Calculated properties

baddeleyite-type hafnium(IV) oxide, Ti(Hf)-Li(i) pair, total magnetization (μB): 1 for q = +2, 0 for q = +1 | r2SCAN (remark: the same atoms are lower as another defect; one charge would lose its carrier to a band; such energies were too low in their lab check) | vertical emission energy for radiative electron capture at charge state +2 3.95 eV
hafnium zirconate (#7), La(Zr)-v(O) pair, on the O sublattice with 1 Hf and 2 Zr neighbours, average bond length 2.11 Å, total magnetization 0 μB for q = -1 and 1 μB for q = -2 | HISS (remark: one charge is never the lowest (negative U); the host also self-traps holes; such values missed their lab check) | vertical transition energy for radiative hole capture, initial charge state -2 5.06 eV